First-principles data

| crystal | system | method | result |
|---|---|---|---|
| B at a subsurface interstitial site of Si-terminated CoSi2(111) | B coverage of 2.0 atoms/nm², most favorable site 2.58 to 5.16 Å beneath the surface | rev-vdW-DF2 | wavenumber ν̃ of the lowest of three localised boron vibrations in a static lattice 417 cm⁻¹; middle of the three vibrational frequencies of B (host atoms fixed) 429 cm⁻¹; highest of the three vibrational frequencies of B (host atoms fixed) 699 cm⁻¹ |
| subsurface interstitial B under the Al-terminated θ-CuAl2(001) surface | 1.4 B atoms/nm², most stable site up to 2.15 Å deep | rev-vdW-DF2 | wavenumber ν̃ of the lowest of three localised boron vibrations in a static lattice 412 cm⁻¹; middle of the three vibrational frequencies of B (host atoms fixed) 433 cm⁻¹; highest of the three vibrational frequencies of B (host atoms fixed) 558 cm⁻¹ |
| the transition state for diffusion of B into the Al/Sc-terminated Al3Sc(111) surface | 1.1 B atoms/nm², between its most stable site up to 2.15 Å deep and that 2.15 to 4.3 Å deep | rev-vdW-DF2 | B vibrational frequency (lower of two transverse modes, frozen lattice) 500 cm⁻¹; frequency ν of the stiffer of the two B vibrations perpendicular to the diffusion path, host held fixed 793 cm⁻¹ |
| subsurface interstitial B under the Al(111) surface | 2.0 B atoms/nm², most stable site up to 2.15 Å deep | rev-vdW-DF2 | wavenumber ν̃ of the lowest of three localised boron vibrations in a static lattice 486 cm⁻¹; middle of the three vibrational frequencies of B (host atoms fixed) 504 cm⁻¹; highest of the three vibrational frequencies of B (host atoms fixed) 510 cm⁻¹ |
| boron atom adsorbed on the Al termination of Al3Ta(110) | most favorable site, 1.4 B atoms nm⁻² | rev-vdW-DF2 | wavenumber ν̃ of the lowest of three localised boron vibrations in a static lattice 357 cm⁻¹; middle of the three vibrational frequencies of B (host atoms fixed) 486 cm⁻¹; highest of the three vibrational frequencies of B (host atoms fixed) 493 cm⁻¹ |
| transition state of boron in-diffusion at the aluminum-terminated RuAl(100) surface | B coverage 1.4 × 10¹⁴ cm⁻², lowest-energy adsorption site ↔ lowest-energy subsurface site no deeper than 2.15 Å | rev-vdW-DF2 | B vibrational frequency (lower of two transverse modes, frozen lattice) 553 cm⁻¹; frequency ν of the stiffer of the two B vibrations perpendicular to the diffusion path, host held fixed 854 cm⁻¹ |